{"formula": "TiIr₂Ga", "sg": "I4/mmm", "case": "uniaxially strained by -3% along [001]", "xc": "HSE12s", "volume [Å³/atom]": 13.9}
{"formula": "C₁₈H₁₄N₂S₄", "sg": "P2₁/c", "case": "+0.5% (100) biaxial strain", "xc": "rVV10", "remark": "doubtful", "electron effective mass [m_e]": 2.90}
{"formula": "Cu₃BrI₂", "sg": "Imm2", "xc": "DFT-PBEsol", "electron effective mass [m_e]": 0.14}
{"formula": "CsAsCl₆", "sg": "F4̄3m", "case": "with the lattice vectors of CsVCl₆", "xc": "DFT-PBEsol", "Poisson's ratio (Hill average)": 0.341, "longitudinal speed of sound in a polycrystal [km/s]": 2.019, "transverse speed of sound in a polycrystal [km/s]": 0.993, "elastic Debye temperature [K]": 104.9}
{"formula": "ScRu₂Co", "sg": "P4/mmm", "xc": "DFT-PBEsol", "volume [Å³/atom]": 13.7}
{"formula": "BaZnO2", "sg": "P3121", "case": "+1% uniaxial strain along [0001]", "xc": "DFT-HSE06", "computed smallest direct gap [eV]": 3.942, "energy relative to the unstrained cell [meV/atom]": 0.436, "uniaxial stress, positive in tension [GPa]": 0.848}
{"formula": "UB₂C", "sg": "R3̄m", "xc": "DFT-PBEsol", "volume [Å³/atom]": 10.7}
{"formula": "Ca₂WInO₆", "sg": "Fm3̄m", "case": "4 GPa", "xc": "DFT-r2SCAN", "lattice constant a [Å]": 8.008, "density [g/cm³]": 6.142, "mean distance to the nearest neighbour [Å]": 2.127, "shortest distance from O to its first shell of neighbours [Å]": 1.933, "longest distance from O to its first shell of neighbours [Å]": 2.071, "change in volume [%]": -2.178}
{"formula": "SrPd2GeP", "sg": "I4mm", "xc": "DFT-HSE06", "remark": "doubtful: it includes the strain energy of another functional's geometry", "formation energy [eV/atom]": -0.88}
{"formula": "Cs₂InCrBr₆", "sg": "Fm3̄m", "xc": "MVS", "remark": "not the ground state", "computed band gap [eV]": 0.57}
{"formula": "Ca2Fe2Ge2C", "sg": "C2/m", "xc": "DFT-r2SCAN", "density of states within about 0.2 eV of the Fermi level [states/eV per atom]": 0.432}
{"formula": "BaSeP2O8", "sg": "C2/m", "xc": "DD-r²SCANH", "computed smallest direct gap [eV]": 5.668}